DFT results

TASK predicts that rhombohedral BSe (#166) (at 3 GPa) has a calculated band gap of 2.20 eV.
MS-B86bl predicts that trigonal InMnVF6 (indium manganese vanadium fluoride) (#149) has a calculated band gap of 0.91 eV.